{"formula": "Mo3WTe8", "sg": "P-6m2, #187", "xc": "optB86b-vdW", "volume [Å³ per atom]": 25.3}